{"formula": "Sn2GeSe6", "sg": "P-31m", "xc": "PBEsol+D3", "remark": "doubtful: the gap is so narrow that the bands may be crossed or inverted", "calculated smallest direct gap [eV]": 0.403}
{"formula": "cubic Rh", "sg": "Fm-3m", "case": "neutral H at an interstitial site, simulation box of 27 atoms", "xc": "DFT-PBEsol", "density of states within about 0.4 eV of the Fermi level [states/eV per atom]": 1.302}
{"formula": "rhombohedral Co2LaGe", "sg": "R-3m", "case": "neutral vacancy on the La sublattice, simulation box of 32 atoms", "xc": "DFT (LDA)", "largest shift of a host atom [Å]": 0.226}
{"formula": "Ni3Si", "sg": "Pm-3m", "case": "(111) surface, 6.1 Å film", "xc": "DFT-PBEsol", "calculated band gap [eV]": 0.00, "lab value": "bulk Ni3Si (Pm-3m): band gap = 0 eV (metallic, no gap)"}